Computed values

Compound & Symmetry & System & Theory & Remark & Result & measured \\
\hline
cubic yttrium(III) oxide & #206 & complex of Ca incorporated on the Y sublattice and F incorporated on the O sublattice, net charge 0, on the yttrium lattice site with 6 Y–O bonds of 2.28 Å & r2SCAN & such values missed their lab check, which had only other elements & initial-state Y 3d binding-energy shift from the perfect crystal (one atom 2.8 Å from the defect's centre) 0.25 eV; initial-state Y 3d binding-energy shift from the perfect crystal (one atom 2.9 Å from the defect's centre) 0.15 eV; initial-state Y 3d binding-energy shift from the perfect crystal (one atom 3.2 Å from the defect's centre) 0.27 eV; initial-state Y 3d binding-energy shift from the perfect crystal (mean over 2 atoms 4.4 Å from the defect's centre) -0.15 eV & - \\
AlSb (F-43m) with O on 3.12% of the Sb sites (5.4×10²⁰ cm⁻³) & - & periodic array of neutral dopants, at the undoped r2SCAN+rVV10 lattice, site symmetry 3m, no spin-orbit coupling & TASK on r2SCAN geometries & not checked against measurements; one dopant per cell can't show mixed charge states & number of free carriers per dopant in the host's bands 0.00 & - \\
fcc Rh Σ9 (114)[1$\bar{1}$0] symmetrical tilt grain boundary containing Zn & - & substituted for Rh, areal solute concentration 3.26 atoms/nm² & r2SCAN + Landauer transport & this method missed its lab check on pure metals' clean boundaries; may not be converged & specific resistance added to the clean boundary's 0.181 fΩ m²; specific resistance 0.591 fΩ m²; mean electron reflection probability 58.3 %; Landauer conductance per area 0.9872 ×10¹⁵ S/m² & - \\
a-InGaZnO (In:Ga:Zn = 2:1:3) & - & O atom (neighbours In at 2.16 Å (which has 6 O), In at 2.17 Å (6 O), In at 2.19 Å (5 O), In at 2.20 Å (5 O); 2.98 Å from the defect) at an O vacancy (charge +2; the missing O was bonded to 2 In and 2 Zn; nearest metals In at 2.3 Å, In at 2.6 Å, Zn at 2.7 Å, Zn at 3.0 Å and Zn at 3.1 Å), spectral broadening 1 eV, measured ZnO peak used as the energy calibration standard & LAK with a full core hole on r2SCAN geometries & not checked against measurements; a learned potential made the glass & peak cross-section of the O K-edge absorption (1st of 3 peaks) 1.17 Mb; peak cross-section of the O K-edge absorption (2nd of 3 peaks) 0.72 Mb; peak cross-section of the O K-edge absorption (3rd of 3 peaks) 0.59 Mb & - \\
Cl on O's site in amorphous In-Ga oxide (In:Ga = 1:1) & - & mean over sites & HSE06 & a learned potential made the glass; not checked against measurements; a lower hop is often missed; one hop doesn't show how mobile it is & lowest single-hop barrier (charge +1, Cl moves to another place) 1.90 eV & - \\
amorphous ternary oxide containing indium and gallium in a mole ratio of 1 to 2 & - & O atom (bonded to 1 In and 2 Ga at 1.82 to 2.09 Å), quenched structure 5, no defects & r2SCAN with semicore states & such values missed their lab check; a learned potential made the glass & quadrupole coupling C_Q of ¹⁷O 3.75 MHz & - \\
4H-carborundum & #186 & complex of Mg incorporated on the Si sublattice and vanadium incorporated on the Si sublattice, 4H polytype, charge +1, spin 1, on the hexagonal site of Si and the quasi-cubic site of Si, about Cs symmetry, nucleus: C with 4 Si at 1.88 to 1.90 Å, 2.9 Å from the atom with the most spin, mean of 2 alike & HSE06 & - & principal ¹³C hyperfine value (smallest in size) 1.91 MHz; principal ¹³C hyperfine value (middle in size) 2.09 MHz; principal ¹³C hyperfine value (largest in size) 11.2 MHz; core-polarization part of the isotropic ¹³C hyperfine coupling -3.41 MHz & - \\
polar orthorhombic HfO$_{2}$ (space group 29) with cation-site Ca at 6.25% and compensating O vacancies on 3.12% of the O sublattice & - & film constrained in plane to the (111) net of the polar phase, biaxially strained by +2%, own lowest-energy orientation, alloy modeled by one Hf$_{30}$Ca$_{2}$O$_{62}$ SQS & HSE06 on r2SCAN+rVV10 geometries & not checked against measurements & energy relative to the polar Pca21 film 0.0 meV per formula unit & - \\
am-Ga$_{2}$O$_{3}$ & - & Ga atom (bonded to 4 O; 3.91 Å from the defect) at an O vacancy holding one H (charge -1; as H on metal; the missing O was bonded to 3 Ga; nearest metals Ga at 1.7 Å, Ga at 1.7 Å, Ga at 2.0 Å, Ga at 3.3 Å and Ga at 3.3 Å) & r2SCAN & such values missed their lab check; a learned potential made the glass; metals trap two of the electrons; the sign means little, as η is near 1 & quadrupole coupling C_Q of ⁷¹Ga 14.1 MHz; field-gradient asymmetry η 0.97 & - \\
AlEt3 adsorbed on bare monoclinic HfO2(001) & - & not dissociated, surface concentration 0.95E14 cm-2 & RPBE-D3//r2SCAN+rVV10 & not checked against measurements; counts from the monomer, though the vapour can be largely dimers; the surface is metastable, as it has a lower form; at best metastable, as a reacted form is lower in r2SCAN+rVV10 & adsorption energy (negative if bound) -2.04 eV & - \\
tungsten (110) (clean starting surface, added chlorine coverage 7.1 nm⁻²) & - & recoil ejection of W from the surface, kick along the outward normal to the W atom, which has 10 W-W and 2 W-Cl bonds to the surface and lies 1.93 Å below the highest atom, 0.85 nm² cell at 0 K, one trajectory after a recoil of 13.18 eV, the departing fragment being the kicked atoms with any ligands that hung on them, less any that have broken away & r2SCAN molecular dynamics & - & force pulling the departing fragment back (at 157.51 fs) 1.03 eV/Å; force pulling the departing fragment back (at 202.17 fs) 1.03 eV/Å; force pulling the departing fragment back (at 260.22 fs) 1.24 eV/Å; force pulling the departing fragment back (at 367.31 fs) 0.20 eV/Å & - \\
Si$_{3}$H$_{8}$(ads) → SiH$_{3}$SiH$_{2}$SiH$_{2}$(ads) + H(ads) on Mo$_{3}$Si(110) (Si termination, Br precoverage 7.4 nm⁻²) & - & supercell area of 1.35 nm² & RPBE//rev-vdW-DF2 & the layer rearranges into a higher form than its reference, and a lower one may exist; only an estimate, as no saddle converged; it binds differently on the clean surface & energy of the transition state less that on the clean surface, both relative to the gas 3.09 eV & - \\
Re(0001) with a terrace O coverage of 3.8 nm⁻² & - & etch step *ReO2 + *O → ReO3(g) (the Re is an adatom, and takes O from the terrace), 1.05 nm² supercell & r2SCAN+rVV10 & not checked against measurements & reaction energy (to the adsorbed products, before desorption) 0.74 eV; reaction energy (to the adsorbed product in its lowest form found) 0.50 eV & - \\
clean Co(0001) surface & - & Cl atom (bonded to Zr, and to Co of the surface; one of 2 alike) of intact adsorbed ZrCl4, areal coverage of 1.19 per square nanometer & PBEsol ΔSCF on r2SCAN+rVV10 geometries & not checked against measurements & core-level Cl 2p3/2 binding-energy shift (relative to Cl bonded to Zr in gaseous ZrCl4, after adding the adsorbate-free surface's work function) -2.41 eV & - \\
Mg-Zr co-doped h-BN-like AlN (8.33% Mg, 8.33% Zr of cation sites), constrained to be planar & - & lattice-matched in plane to wurtzite (0001), biaxially strained by -3%, one SQS supercell (Al$_{40}$Mg$_{4}$Zr$_{4}$N$_{48}$) & r2SCAN+rVV10 & not checked against measurements & lattice constant a 3.079 Å; lattice constant c 4.718 Å & - \\
tantalum diboride (TaB$_{2}$) & #191 & Ru incorporated on the Ta sublattice & RPBE on r2SCAN geometries & not checked against measurements & solution energy (against bulk Ru and bulk Ta) 1.66 eV & - \\
aluminium nitride (AlN) & - & complex of B incorporated on the Al sublattice and Be incorporated on the Al sublattice, most stable configuration of each charge state & r2SCAN & not checked against measurements & lowest principal value of the elastic dipole (positive if it expands the crystal) (charge 0) -17.3 eV; middle principal value of the elastic dipole (positive if it expands the crystal) (charge 0) -16.0 eV; highest principal value of the elastic dipole (positive if it expands the crystal) (charge 0) -10.8 eV & - \\
B(CH$_{3}$)$_{3}$ + CF$_{3}$ → B(CH$_{2}$)(CH$_{3}$)$_{2}$ + CHF$_{3}$ (abstraction, gas phase) & - & - & transition-state theory with Eckart tunneling on PW6B95-D3(BJ)//ωB97X-D3(BJ) & - & log10 of the rate constant in cm³ molecule⁻¹ s⁻¹ (100 °C, high-pressure limit) -16.7; log10 of the rate constant in cm³ molecule⁻¹ s⁻¹ (200 °C, high-pressure limit) -16.2; log10 of the rate constant in cm³ molecule⁻¹ s⁻¹ (300 °C, high-pressure limit) -15.8; log10 of the rate constant in cm³ molecule⁻¹ s⁻¹ (400 °C, high-pressure limit) -15.4 & - \\
decomposition Al(CH$_{3}$CH(CH$_{2}$)CH$_{3}$)3(a) → Al(CH$_{3}$CH(CH$_{2}$)CH$_{3}$)2(a) + CH$_{3}$CH(CH$_{2}$)CH$_{3}$(a) on pre-covered Al/Sc-terminated Al$_{3}$Sc(111), 6.9 Br nm⁻² & - & supercell area of 2.03 nm² & optB88-vdW//rev-vdW-DF2 & the same calculation in rev-vdW-DF2 missed its lab check on clean surfaces' barriers; it binds differently on the clean surface & energy of the transition state less that on the clean surface, both relative to the gas 1.43 eV & - \\
a Ge dangling bond (backed by two Si and one Ge) near the interface of SiO2 on relaxed Si0.75Ge0.25(001) & - & 1.4 Å into the Si0.75Ge0.25 from interface 1, total charge 0, reaction: Ge• + HF → Ge-F + H & RPBE & one path at one site in one model; not checked against measurements & reaction energy from separated reactants to separated products 1.79 eV & - \\
gallium(III) antimonide (GaSb) & #216 & - & RPBE & - & lattice constant a 6.283 Å & a = 6.09 Å (cubic, single crystal) \\
hydroxylated α-cristobalite SiO$_{2}$(101) (single silanols, 4.9 OH/nm²) & - & band of the bend of OH bonded to Si (mixed with the bend of OH bonded to Ge; the higher in wavenumber of 2 such; one mode per cell) at the reacting site before the step Ge-O-H* + HfCl4 → Ge-O-HfCl3* + HCl (earlier: GeCl4 binds at O-H and loses Cl as HCl, then H2O replaces the grafted group's Cl with OH, releasing HCl (three times)), 1.6 nm² surface cell & r2SCAN+rVV10 & such values missed their lab check in r2SCAN+rVV10 & harmonic wavenumber 1053 cm-1; harmonic wavenumber with D in place of H 795 cm-1 & - \\
magnesia (MgO) & - & complex of Ga incorporated on the Mg sublattice and Sc incorporated on the Mg sublattice, -1 charge state, S = 1/2, near-C2v symmetry & HSE06 & - & net spin on all the Ga atoms 0.04 electrons; net spin on all the Mg atoms 0.10 electrons; net spin on all the O atoms 0.19 electrons; net spin on all the Sc atoms 0.67 electrons & - \\
a-InGaZnO (In:Ga:Zn = 4:1:1) & - & In atom (with a share of the trapped electrons; neighbours O at 2.13, 2.21, 2.28 and 2.31 Å; nearest metal Ga at 2.60 Å; 1.92 Å from the defect) at an O vacancy with one H 3.2 Å away (charge -1; as H on metal; the missing O was bonded to 2 In, 1 Ga and 1 Zn; the metals nearest to the vacant site are Ga at 1.5 Å, In at 1.9 Å, In at 2.1 Å, Ga at 3.7 Å and In at 3.8 Å) & r2SCAN & a learned potential made the glass; it may ionize in a larger cell; metals trap two of the electrons, and in HSE06 such forms are almost never as stable as charge +1; includes a lasting rearrangement of the glass & gain of s electrons in the atom's sphere (relative to the same atom without the defect) 0.13 & - \\